{"compound": "shorted capacitor of wurtzite Al0.67Sc0.33N (0001) on Pt(111) and under Nb-ended NbN(111)", "system": "8 cation planes thick, ordered alloy with zigzag chains of the rarer cation, fcc Pt and rock-salt NbN strained to fit the film, abrupt single-domain model, polarized toward the top interface", "method": "PBEsol with a finer k-mesh on r2SCAN+rVV10 geometries", "remark": "the same calculation in HSE06 missed its lab check; the top electrode is strained by up to 5.0%; a band edge is near the Fermi level in r2SCAN+rVV10, so carriers may spill into the film", "electron barrier (interface that the polarization points away from) [eV]": 1.30, "electron barrier (interface that the polarization points toward) [eV]": 0.06, "hole barrier (interface that the polarization points away from) [eV]": 1.12, "hole barrier (interface that the polarization points toward) [eV]": 2.36}